Computed values

hydroxylated monoclinic HfO2(-111) surface (2.3 terminal OH/nm², 2.3 bridging OH/nm²), surface Hf atom (bonded to 6 O, and to O of the adsorbate; 1.6 Å below the adsorbate-free surface's top heavy atom; one of 2 alike) beside intact adsorbed SO2, at a coverage of 0.76/nm² | PBEsol ΔSCF on r2SCAN+rVV10 geometries (remark: its lab check passed, but had no case like this; its calibration, in a metal, may not carry over; less sure for a transition metal in a compound) | core-level Hf 4f7/2 binding energy (from the vacuum level of the adsorbate-free surface, calibrated to one measured line) 21.25 eV
a-SiO2 surface with OH coverage of 4.1 nm⁻², etch step (*O)3SiF + HCl(g) + NH3(g) → (*O)2SiClF + *OH + NH3(g) (HCl breaking the Si-O back bond, with NH3 as the proton's relay), Si site, starting coordination 1 F (1.58 Å) + 3 O (1.60, 1.61, 1.63 Å), rupture of the 1.63 Å bond, lateral cell area 1.45 nm² | HSE06-D3(BJ)//r2SCAN+rVV10 with a CCSD(T) cluster correction (remark: r2SCAN+rVV10 missed its lab check on barriers; a higher saddle may lie on the way; a proton is already shared or passed in the adsorbed state; one patch of a glass that a learned potential made; one site of one small amorphous model; the reference surface relaxed to a lower form; the saddle covers only a later part of the step; the surface is metastable, as it has a lower form) | activation barrier (from the adsorbed state) 1.60 eV
diamond(001)-2×1 with H on all other surface sites, reaction H(g) + NH2* → NH* + H2(g) (abstraction by a radical) at a surface C atom, next to an H-covered C atom, in-plane cell area 1.01 nm² | rev-vdW-DF2//r2SCAN+rVV10 (remark: r2SCAN+rVV10 missed its lab check on barriers) | activation barrier (from the adsorbed state) 0.10 eV | transition-state energy (relative to the separated reactants) -0.04 eV | reverse barrier (from the adsorbed products) 0.46 eV | overall barrier (largest rise from any state to a later one, desorption included) 0.10 eV
cleavage of the V–O bond by aqueous HF2⁻ in the VO(OH)2-OVO(OH)2 cluster model of V2O5, 3 added explicit waters, c(etchant) = 1 mol/L, via initial addition of the new group to the metal | r2SCAN-D4/SMD//B3LYP-D4 (remark: this method missed its lab check; in ωB97M-V/SMD it lies below a neighboring minimum, so is no barrier from that side; includes the metal's uptake of water; the metal may hold too few waters; forms with a further bridge, which can be much lower, were left out) | Gibbs energy of the third transition state relative to the separated reactants (H transfer, 25 °C) -15.8 kJ/mol
gas-phase ion-pair formation e⁻ + W(CO)5(NMe3) → W(CO)5⁻ + NMe3⁺ + e⁻ | PBE0-D3(BJ)//ωB97X-D3(BJ) (remark: not checked against measurements) | thermochemical threshold energy at 0 K 6.83 eV
the reaction Cu(P(CH3)3)(Cp)* → Cu(Cp)* + P(CH3)3* on Al-terminated θ-CuAl2(001) precovered with 2.7 CH3CH(CH2)CH3 per nm², 1.83 nm² cell | harmonic transition-state theory on RPBE//rev-vdW-DF2 (remark: the surface itself rearranges; the layer rearranges into a higher form than its reference, and a lower one may exist; the search may have missed a lower arrangement of the layer; may be too fast, as any rise to the separated fragments isn't counted) | log10 of the reaction probability per collision from the gas (300 °C, if the layer doesn't block it) -20.3
TiN (titanium nitride) (Fm-3m), interstitial phosphorus diffusion, in its equilibrium configuration P kicks out a host N atom and occupies its site | DFT (r2SCAN) (remark: not checked against measurements; the small cell strains the interstitial, raising its energy; the small cell strains the saddle, raising its energy; a lower path may have been missed) | migration barrier for diffusion in three dimensions (without zero-point energy) 1.82 eV | migration barrier for diffusion in three dimensions (with zero-point energy) 1.80 eV
Si(111), with one F on each top Si atom, after adsorbing 3.5 F per nm², 1.15 nm² cell | r2SCAN+rVV10 (remark: a rebuilt layer, which a real surface needn't reach; from a provisional projection) | mean F-Si ICOHP (added F bonded to 1 Si) -8.73 eV | mean F-Si bond order ICOBI (added F bonded to 1 Si) 0.69
amorphous In-Ga-Zn-O (In:Ga:Zn = 1:4:1), O atom (bonded to 3 Ga; 2.85 Å from the defect) at an O vacancy holding two H (charge 0; as two H on metals; the missing O was bonded to 1 In, 1 Ga and 1 Zn; nearest metals Ga at 1.7 Å, Zn at 2.1 Å, In at 2.3 Å, Ga at 3.3 Å and Ga at 3.7 Å) | DFT (r2SCAN) (remark: such values missed their lab check; a learned potential made the glass) | quadrupole coupling C_Q of ¹⁷O 4.56 MHz | field-gradient asymmetry η 0.50
hexagonal GeO2, silicon–aluminum complex (Si(Ge)–Al(Ge)), charge -1, C1 symmetry, local vibrational mode: the 8th highest of 11, in a phonon gap | DFT (r2SCAN) (remark: its lab check passed, but had no case like this) | isotope shift of the harmonic wavenumber (³⁰Si in place of ²⁸Si at the defect's Si) -2.2 cm-1
clean Mo(110) surface, C atom (bonded to 3 C, and to Mo of the surface) of intact adsorbed (2,4-dimethylpentadienyl)(ethylcyclopentadienyl)ruthenium, at a coverage of 0.89/nm² | r2SCAN ΔSCF on r2SCAN+rVV10 geometries (remark: its lab check passed, but had no case like this; partly dissociated, with a bond stretched by over 18%) | core-level C 1s binding energy (from the Fermi level, calibrated to one measured line) 284.08 eV
regular As–As bond with an extra S near the interface of As-terminated In0.5Ga0.5As(001) capped by Al2O3, top interface Al2O3/In0.5Ga0.5As(001) with As termination, no. 1, 1.2 Å on the In0.5Ga0.5As side | hybrid DFT (HSE06) (remark: one site in one model; shallow levels aren't counted; the passivant doesn't stay bonded at the defect; includes a wider rearrangement of the stack) | stable charge with the Fermi level at the VBM of In0.5Ga0.5As 1 e | stable charge with the Fermi level at the CBM of In0.5Ga0.5As 0.00 e
Hf0.5Zr0.5O2 (polar orthorhombic Pca2₁) doped with Sr on 6.25% of the cation sublattice and charge-balanced by vacancies on 3.12% of O sites, ε = +2% (biaxial), (001) film, Hf15Zr15Sr2O62 SQS supercell, uniform P reversal, oxygen moving across the cation planes via a Pbcm structure | DFT (PBEsol) (remark: not checked against measurements) | switching barrier 135.2 meV per formula unit | energy of the reversed state relative to the start, with the dopants left in place 0.9 meV per formula unit | spontaneous polarization (half the charge switched along c) 65.2 μC/cm²
single tantalum atom on the (100) face of rhodium | transition-state theory on RPBE with r2SCAN+rVV10's prefactor (remark: the same calculation in r2SCAN+rVV10 missed its lab check on barriers; the adatom is metastable, as it's lower once it enters or rearranges the surface; the prefactor is assumed, and may be tenfold off) | rate per path of exchange with a surface atom (25 °C) 1.7e-05 s⁻¹ | rate per path of exchange with a surface atom (100 °C) 0.046 s⁻¹ | rate per path of exchange with a surface atom (250 °C) 370 s⁻¹ | rate per path of exchange with a surface atom (400 °C) 55000 s⁻¹
first intermediate in the aqueous cleavage of the Si-Si bond of Si(OH)3-Si(GeH3)3 (a cluster model of SiGe) by OH⁻, 3 further explicit waters, etchant at 1 mol/L, associative path; at this point: adduct | ωB97M-V/SMD//B3LYP-D4 | Si-Si Wiberg bond order (bond to the leaving group) 0.79 | intrinsic atomic orbital charge on the central Si 1.59 e | intrinsic atomic orbital charge on the leaving Si -0.16 e
zinc-blende GaAs (F-43m), interstitial tantalum (Ta(i)), spin magnetic moments of 3 and 2 μB in charge states +2 and +1, respectively | HISS (remark: this method missed its lab check) | transition level above valence band (+2/+1) 1.10 eV | transition level below conduction band (+2/+1) 0.62 eV
amorphous In-Ga oxide (In:Ga = 3:1), H atom (neighbours In at 1.97 Å (which has 4 O), In at 2.01 Å (5 O), In at 2.40 Å (5 O); nearest O at 2.60 and 2.66 Å) at an O vacancy holding one H (charge -1; as H on metal; the missing O was bonded to 4 In; nearest metals In at 2.0 Å, In at 2.3 Å, In at 2.3 Å, In at 2.3 Å and In at 3.6 Å) | DFT (r2SCAN) (remark: such values missed their lab check, which had only other elements; a learned potential made the glass; it may ionize in a larger cell; metals trap two of the electrons, and in HSE06 such forms are almost never as stable as charge +1) | quadrupole coupling C_Q of ²H 0.025 MHz | field-gradient asymmetry η 0.60
β-Si3N4 (P63/m), silicon–silicon complex (Si(N)–Si(N)), charge +1, spin 1/2, on the N site with 3 Si at a mean 1.73 Å and the N site with 3 Si at a mean 1.73 Å, about C3 symmetry, nucleus: Si with 4 Si at 2.20 to 2.43 Å, part of the defect and with the most spin | r2SCAN on HSE06 geometries (remark: this charge is never the stable one; the isotropic part lacks core polarization) | isotropic ²⁹Si hyperfine coupling a -56.5 MHz | axial ²⁹Si hyperfine coupling b (A∥ = a + 2b) -42.2 MHz
wurtzite AlN (P63mc), lithium–hafnium complex (Li(Al)–Hf(Al)), charge 0, spin 1/2, about C1 symmetry, nucleus: Hf with 5 N at 1.97 to 2.81 Å, part of the defect, 4.45 Å from the atom with the most spin | DD-PBE0 on HSE06 geometries (remark: the isotropic part lacks core polarization) | isotropic ¹⁷⁷Hf hyperfine coupling a -0.41 MHz | axial ¹⁷⁷Hf hyperfine coupling b (A∥ = a + 2b) 0.38 MHz
perovskite SrTiO3 with 4 Bi for Sr and 4 Sc for Ti in 8 formula units, one quasi-random cell, stress-free, space group Cc, pseudocubic axes a ≤ b ≤ c, single domain at 0 K and fixed strain | DFT (PBEsol) (remark: the same calculation in r2SCAN+rVV10 missed its lab check; the cell is polar, so this may be a frozen ferroelectric's response; omits the quantum motion that keeps real SrTiO3 non-polar) | lowest principal static permittivity 29.0 | middle principal static permittivity 42.5 | highest principal static permittivity 61.3
Tl-substituted Si3Ge (P-4m2, 3.12% of Ge atoms replaced, dopant density 3.8×10²⁰ cm⁻³), ordered alloy, periodically repeated neutral dopants, lattice constants fixed at the undoped r2SCAN values, no SOC | TASK on r2SCAN geometries (remark: not checked against measurements) | shift on doping of the lowest level into which the valence band edge splits -0.426 eV | spectral weight of the lowest level into which the valence band edge splits 19 % | shift on doping of the second-lowest level into which the valence band edge splits 0.169 eV | spectral weight of the second-lowest level into which the valence band edge splits 80 %
amorphous SiBCN with 8% H (modelled as Si28B24N54C8H10), reaction B-N + HBr → B-Br + H-N of one molecule with one B-N bond, mean over 3 typical bonds | PBE0-D3(BJ) on r2SCAN+rVV10 geometries (remark: the same calculation in r2SCAN+rVV10 missed its lab check on reaction energies; the glass is a bond-switching model; this glass's gap and easiest reactions may be those of defects; many such bonds gave no path; at some sites the attacked bond doesn't fully break) | reaction energy (from the free gas and the empty glass, negative if favourable) -0.06 eV
bare Al(111) surface, ordered monolayer of the thiol C12H10S (R-SH → RS* + ½ H2, R = biphenyl-4-yl), 3.63 molecules/nm², 1 per cell | BEEF-vdW on rev-vdW-DF2 geometries (remark: this kind of calculation missed its lab check; such changes were mostly too negative; a thicker slab binds a little more weakly) | change in work function on coating -0.52 eV
aqueous [VO2(C2H4O2)2(H2O)2]⁺, octahedral, singlet, ligand bound by 2 carboxyl O, protonated at carboxyl O ×2; ligand, in any protonation state: acetate | ωB97M-V/SMD//B3LYP-D4 with 12 explicit outer waters | total intrinsic atomic orbital charge on the outer waters 0.36 e
P42/nmc-phase ZrO2 with 6.25% La cation substitution, charge-compensated by vacancies on 1.56% of O sites, plus uncompensated vacancies on another 3.12% of O sites, fully relaxed Zr30La2O61 supercell, one special quasi-random structure | r2SCAN+rVV10 (remark: this method missed its lab check) | energy relative to the polar Pca21 phase -14.1 meV per formula unit
pristine (110) facet of rutile-phase SnO2, etch step *SnF2 + HF(g) → *SnF2-F + H (on 1 O) (HF splitting its H-F bond; once the site has reacted with 2 HF), supercell cross-section 1.29 nm² | rev-vdW-DF2//r2SCAN+rVV10 (remark: not checked against measurements; sensitive to the slab's thickness) | reaction energy (from the separated reactants to the product) 0.33 eV
Si2CN4 (Aea2), bromine on the nitrogen site (Br(N)), substitutional site 8b, coordination number 1 with C ligands, mean bond length at the site 1.21 Å | r2SCAN with HSE06 band edges (remark: the host's gap may be too narrow) | transition level above valence band (+2/0) 0.57 eV | transition level below conduction band (+2/0) 5.21 eV
amorphous In-Ga-Zn-O (In:Ga:Zn = 2:1:3), metal atom (of those within 4 Å) whose 1s level changes most at interstitial H (charge +1) | HSE06 on r2SCAN geometries (remark: such values missed their lab check; a learned potential made the glass; most sites include a lasting rearrangement of the glass) | size of the quadrupole coupling C_Q of ⁶⁷Zn (mean over 13 sites where that is Zn) 23.1 MHz | size of the quadrupole coupling C_Q of ⁶⁷Zn (lowest of 13 sites where that is Zn) 11.5 MHz | size of the quadrupole coupling C_Q of ⁶⁷Zn (highest of 13 sites where that is Zn) 35.0 MHz | scatter (1σ) of the size of the quadrupole coupling C_Q of ⁶⁷Zn (over 13 sites where that is Zn) 7.4 MHz | size of the quadrupole coupling C_Q of ⁶⁷Zn (mean over the 9 sites where it's bonded to 4 O) 23.4 MHz | size of the quadrupole coupling C_Q of ⁶⁷Zn (mean over the 4 sites where it's bonded to 5 O) 22.4 MHz
Ru (Fm-3m), under uniaxial strain perpendicular to (100), in-plane lattice parameters fixed | RPBE (remark: past the first instability in r2SCAN) | true tensile stress (at 9% tensile strain) 30.9 GPa | true tensile stress (at 12% tensile strain) 37.5 GPa | true tensile stress (at 15% tensile strain) 42.7 GPa | true tensile stress (at 18% tensile strain) 46.4 GPa | true tensile stress (at 21% tensile strain) 48.7 GPa | true tensile stress (at 24% tensile strain) 49.7 GPa
fluorinated α-Al2O3(0001) with 15.3 F/nm², ligand transfer F* + B(CH3)3 → CH3* + BF(CH3)2, which hands CH3 to a top Al atom (originally bonded to 3 O and 3 F), 1.37 nm^2 surface supercell | ωB97M-V//r2SCAN+rVV10 (remark: r2SCAN+rVV10 missed its lab check on barriers; a surface atom is also pulled from its site) | activation barrier (from the adsorbed state) 2.86 eV | transition-state energy (relative to the separated reactants) 2.53 eV | reverse barrier (from the adsorbed products) 0.63 eV
beta-Ga2O3, zinc–silicon complex (Zn(Ga)–Si(Ga)), charge +1, spin 1/2, on the Ga site with 4 O at a mean 1.84 Å and the Ga site with 4 O at a mean 1.84 Å, about C1 symmetry, nucleus: Ga with 4 O at 1.82 to 1.87 Å, 3.26 Å from the atom with the most spin | DD-PBE0 on HSE06 geometries | net spin on the atom (in its Voronoi cell) -0.002 electrons
cubic GaP, palladium on the gallium site (Pd(Ga)), charge 0, spin 3/2, about Td symmetry, nucleus: Ga with 4 P at 2.36 Å, 7.7 Å from the atom with the most spin, mean of 12 alike | DD-PBE0 on HSE06 geometries (remark: the ground state is unsure) | net spin on the atom (in its Voronoi cell) 0.005 electrons